DFT results

According to PET-MAD (a learned potential), O hopping along Si⁰-Si³⁺-NH(for O) at a Si(001)/SiO2 interface, model B (entry 54: Si-Si 2.34 Å, Si-O-Si 153°) at +2.0% strain has an E_form vs. the atom in crystalline Si of -1.05 eV and an energy after the jump minus energy before of 3.71 eV. According to PET-MAD (a learned potential), sodium diffusing by the O-Si⁴⁺-O route where SiO2 meets the Si(001) substrate (interface model A, around site 4, Si-O-Si bridging angles 126° and 162°) has an E_form vs. the atom in crystalline Si of -2.25 eV and a migration barrier E_m of 0.0210 eV. According to HSE06 (VASP, on relaxed structures, force limit: 0.02, mesh: 4), the Si⁰→Si²⁺→O migration step of Rb in the Si(001)/SiO2 interface structure (entry 12 of model A, with Si–Si = 2.33 Å and ∠(Si–O–Si) = 138°) has an E_form vs. the atom in crystalline Si of -3.32 eV and a migration barrier E_m of 0.0758 eV. At the HSE06 (VASP, on relaxed structures) level, the interfacial O-Si⁴⁺-O hop of Ge in Si(110)/SiO2 (model D, site 28, θ(Si-O-Si) = 158°, 135°) shows an E_form vs. the atom in crystalline Si of 4.74 eV and a migration barrier E_m of 0.11 eV. According to PET-MAD (a learned potential), antimony diffusing across Si³⁺–O–Si⁴⁺ bridge 28 (∠Si–O–Si = 163°) at a rough SiO2/Si(001) interface strained by +5.0% has an E_form vs. the atom in crystalline Si of 4.89 eV and a migration barrier E_m of 0.257 eV. According to HSE06 (VASP, on relaxed structures), the K jump along the O-Si⁴⁺-O unit at site 1, with Si-O-Si angles of 117° and 117°, in model A of the Si(111)/SiO2 interface strained by -2.4% has an E_form vs. the atom in crystalline Si of -6.84 eV and an energy after the jump minus energy before of 3.77 eV. According to hybrid DFT (HSE06), the Si⁰–Si¹⁺–O migration path of atomic oxygen for entry 21 (2.38 Å Si–Si bond, 127° Si–O–Si angle) in model E of the Si(111)–SiO2 interface with -1.5% applied strain has an E_form vs. the atom in crystalline Si of -0.843 eV, an energy after the jump minus energy before of 5.16 eV and a migration barrier E_m of 5.16 eV. At the hybrid DFT (HSE06) level, B migration along Si¹⁺–O–Si⁴⁺ at the Si(110)/SiO2 interface (model A, crossing 34, Si–O–Si angle 164°) under +0.7% strain shows an E_form vs. the atom in crystalline Si of 1.66 eV, an energy after the jump minus energy before of 0.356 eV and a migration barrier E_m of 0.968 eV. According to PET-MAD (a learned potential), an elementary silicon diffusion step along the O–Si⁴⁺–O linkage in model A of the Si(111)–SiO2 boundary (around site 27, Si–O–Si = 148° and 152°) has an E_form vs. the atom in crystalline Si of 4.24 eV and an energy after the jump minus energy before of 0.533 eV. According to PET-MAD (a learned potential), Si hopping along Si²⁺-O-C(for Si³⁺) at a Si(110)/SiO2 interface, model D (across 12: Si-O-Si 134°) at +1.5% strain has an E_form vs. the atom in crystalline Si of 2.22 eV and an energy after the jump minus energy before of -0.992 eV. At the PET-MAD (a learned potential) level, N migration along Si³⁺–O–Si³⁺ at a rough Si(001)/SiO2 interface (across site 21, Si–O–Si angle 146°) shows an E_form vs. the atom in crystalline Si of 2.86 eV and a migration barrier E_m of 0.0400 eV. At the PET-MAD (a learned potential) level, Na hopping along O-Sb(for Si⁴⁺)-O in amorphous SiO2, model D (around 16: Si-O-Si 115° and 123°) shows an E_form vs. the atom in crystalline Si of -5.11 eV and an energy after the jump minus energy before of 0.244 eV.